First-principles data

According to GGA-PBEsol, AuAg (space group P-3m1, no. 164) has a resistivity ρ at 300 K of 2.9 μΩ cm.
According to GGA-PBEsol, SrPdCu2 (space group R-3m, no. 166) (cell parameters taken from SrAgCu2) has a resistivity ρ at 300 K of 8.2 μΩ cm.
At the GGA-PBEsol level, V3CN2 (space group Ima2, no. 46) shows a resistivity ρ at 300 K of 25.0 μΩ cm.
At the r²SCAN level, Sr2CdSn3 (space group Cm, no. 8) shows a resistivity ρ at 300 K of 106.7 μΩ cm.
At the r²SCAN level, Y2Sc2CSb2 (space group I4/mmm) shows a resistivity ρ at 300 K of 80.6 μΩ cm.
At the GGA-PBEsol level, LaCuSi (space group I-4m2) shows a resistivity ρ at 300 K of 97.5 μΩ cm.
According to r²SCAN, tantalum disilicide (space group P4/nmm, no. 129) (cell parameters taken from TaGe2) has a resistivity ρ at 300 K of 44.8 μΩ cm. As measured, TaSi2 (P6222) has a resistivity of 46 μΩ cm (silicide on bulk Si).
According to r²SCAN, HfTi2NbN4 (space group Pmm2, no. 25) has a resistivity ρ at 300 K of 45.3 μΩ cm.